Simulation summary

[GGA-PBE] Cs2Pb3S4 in Ibam: magnetic moment per atom = 0.00 μB per atom